Computed values

Co<sub>3</sub>Si (cobalt silicide) (Pm-3m)
functional: MACE-MPA-0 (machine-learned potential)
formation energy per atom: -0.26 eV per atom

Zr<sub>2</sub>VN<sub>3</sub> (zirconium vanadium nitride) (Immm)
functional: SevenNet-0 (machine-learned potential)
mean atomic volume: 11.2 Å³/atom

Al4SiC4 (P63mc), -1% biaxial strain in the (0001) plane
functional: HSE
a-axis length: 3.236 Å
c: 21.73 Å
mass density: 3.101 g/cm3
mean nearest-neighbor separation: 1.928 Å
minimum first-shell coordination distance d<sub>min</sub> of Al: 1.898 Å
maximum first-shell Al–neighbour separation r<sub>max</sub>: 2.127 Å
measured: unstrained Al4SiC4 (hexagonal, P63mc): density 3.03 g/cm³; unstrained Al4SiC4 (hexagonal, P63mc): a = 3.281, c = 21.67 Å (XRD)

cubic GeTiO<sub>3</sub>
functional: GGA-PBEsol
remark: without LO-TO splitting
highest phonon wavenumber at q = 0 (without LO–TO splitting): 584 cm⁻¹